{"compound": "Np2TaRh9", "space_group": "P-3m1, no. 164", "method": "r2SCAN", "remark": "doubtful", "energy of mixing from NpRh3 and TaRh3 in the Pm-3m structure [meV/atom]": -9.557}